Calculated properties

Task: estimate the r2SCAN result for the C3Ti2V (001) surface (space group #71) (9.0 Å thick).
Answer: work function 3.5 eV

Q: What does PBE give for HgZnSe2 (space group P3m1)?
A: The incompressibility is 48 GPa.

Task: estimate the r2SCAN result for a thin film exposing the (0001) face of Ge3N4 (with a thickness of about 8 Å).
Answer: calculated Eg^dir 1.032 eV

Q: What does r2SCAN give for Co substituting for Si (next to 1 Si and 3 Sn) in Si3CSn2 (space group P3m1) (1 in 12)?
A: The energy of substitution is 1.1 eV.

Task: estimate the PBE result for CHf2N4NbTa2 (space group #8) (remark: doubtful: the cell and its end members may not have kept one structure).
Answer: enthalpy of mixing ΔH_mix from the Cm end members Hf2Nb3CN4 and Hf2Ta3CN4 -9.547 meV per atom

As measured, In (I4/mmm) has a work function of 4.1 eV.
Q: What does PBEsol give for the (001) surface of In (space group I4/mmm) (6.5 Å film)?
A: The work function is 4.2 eV.

Q: What does LDA give for the antifluorite Mg2Sn (110) surface (space group #225) (11.9 Å thick) (remark: doubtful: it includes the strain energy of another functional's geometry)?
A: The surface energy per unit area is 0.7 J/m2.

Q: What does TPSS give for Cd4Hg2S5Te (space group P1)?
A: The calculated HOMO-LUMO energy gap ΔEHL is 0.069 eV.

Task: estimate the PBEsol result for the B2NP (11-20) surface (space group #156) (4.3 Å thick).
Answer: EA 5.3 eV

Q: What does PBEsol give for Si_P (site 3 of 5) in Al2GaIn2P5 (space group #8) (1 out of 15)?
A: The energy of substitution is 1.8 eV.

Q: What does HSE06@PBE give for the Cs2F6Sn (11-20) surface (space group #164) (12.6 Å thick)?
A: The calculated VBM–CBM gap is 7.5 eV.

Q: What does PBEsol give for BaTe4Th (space group #12)?
A: The incompressibility is 38 GPa.